Calculated properties

chalcopyrite copper gallium diselenide, -0.8% axial strain in the [100] direction by hybrid DFT (HSE06) → unit-cell edge length c 11.14 Å, mass per unit volume 5.466 g/cm^3, average nearest-neighbor distance ⟨d_NN⟩ 2.429 Å, minimum distance from Se to its nearest neighbors 2.427 Å, maximum first-shell Se–neighbour separation r_max 2.434 Å, average strain perpendicular to the loading direction 0.293 % [experiment: unstrained CuGaSe2 (chalcopyrite, I-42d): a = 5.61, c = 11 Å (298 K), density 5.57 g/cm³ (X-ray density, X-ray diffraction)]
LuLiTe₂ in P3̄m1 by DFT-PBEsol → mean atomic volume 26 Å³/atom
PtRhLaCa in Amm2 by hybrid DFT (HSE06) → mean atomic volume 23 Å³/atom
BaO₄IBr in Aea2 by SevenNet-l3i5 (machine-learned potential) (remark: doubtful: the cell is unstable against strain in DFT) → incompressibility 19 GPa